- O vacancy with added OH near the interface of SiO2 on Si(001) (model 2), 0.8 Å on the silicon side of interface no. 1: HSE06 (remark: one site in one model; a metastable level; a lower structure may be missing; this method missed its lab check) transition level above valence band of Si (0/-1) 0.98 eV